Simulation summary

When the $\mathrm{Zr_{La}}$-$\mathrm{O_{i}}$ complex in hexagonal lanthanum oxide (charge 0, spin 1/2, about Cs symmetry, nucleus: La with 7 O at 2.28 to 2.78 Å, 5.51 Å from the atom with the most spin) is calculated with DFT-HSE06 (remark: this charge is never the stable one; the isotropic part lacks core polarization), the ¹³⁹La isotropic hyperfine coupling constant is 4.00 MHz and the anisotropic ¹³⁹La hyperfine coupling constant b (A∥ = a + 2b) is 0.58 MHz.

We ran DFT-HSE06 on the $\mathrm{F_{O}}$-$\mathrm{La_{Zr}}$ complex in HfZrO$_4$ (HZO) (space group Pc, no. 7) (polar orthorhombic phase, Hf and Zr in alternate (001) planes, charge +1, spin 1/2, on the O site with 2 Hf and 1 Zr at a mean 2.11 Å, about C1 symmetry, nucleus: La with 7 O at 2.29 to 2.94 Å and 1 F at 2.47 Å, part of the defect, 2.32 Å from the atom with the most spin) (remark: a lower, rearranged state exists; the isotropic part lacks core polarization) and found that its ¹³⁹La isotropic hyperfine coupling constant is 109 MHz and its anisotropic ¹³⁹La hyperfine coupling constant b (A∥ = a + 2b) is 48.5 MHz.

We ran r2SCAN on HSE06 geometries on the $\mathrm{La_{Hf}}$-$\mathrm{Zr_{Hf}}$ complex in ferroelectric orthorhombic hafnium oxide (charge 0, spin 1/2, about C1 symmetry, nucleus: La with 8 O at 2.29 to 2.97 Å, part of the defect, 2.32 Å from the atom with the most spin) (remark: a lower, rearranged state exists; the electron may be partly the host's own; the isotropic part lacks core polarization) and found that its ¹³⁹La isotropic hyperfine coupling constant is 128 MHz and its anisotropic ¹³⁹La hyperfine coupling constant b (A∥ = a + 2b) is 53.4 MHz.